Simulation summary

| crystal | case | method | remark | result |
|---|---|---|---|---|
| α-quartz SiO2(0001) with 9.7 geminal silanols per nm² after 6.3 OH per nm² were exchanged for F | one impact of a neutral 50 eV Ar atom, incident along the normal, aimed at a point 0.1 Å from the highest Si atom, on a line that passes 1.10 Å from F 0.1 Å above the top and 1.50 Å from O 0.4 Å below the top, slab at 0 K, depths below the host's highest atom, negative above it | r²SCAN molecular dynamics | one trajectory, not a mean | E_kin of the slab at 27.9 fs 31.45 eV; E_kin of the slab at 47 fs 24.58 eV; E_kin of the slab at 68 fs 16.96 eV; E_kin of the slab at 92 fs 17.29 eV; E_kin of the slab at 141.5 fs 16.37 eV; E_kin of the slab at 165.5 fs 14.13 eV |
| H/Si(100)-(2×1) (two H per dimer, one on each atom) | one impact of a neutral 15 eV Ar atom, normal-incidence trajectory, lateral offset 1.92 Å from Si (1.2 Å below top) and 0.14 Å from Si (2.5 Å below top), T = 0 K, depths from the top host atom (positive into the slab) | r²SCAN molecular dynamics | one trajectory, not a mean | E_kin of the slab at 1.3 fs 0.00 eV; E_kin of the slab at 8.9 fs 0.00 eV; E_kin of the slab at 16.6 fs 0.01 eV; E_kin of the slab at 24.3 fs 0.01 eV; E_kin of the slab at 32.4 fs 0.09 eV; E_kin of the slab at 41.7 fs 0.88 eV |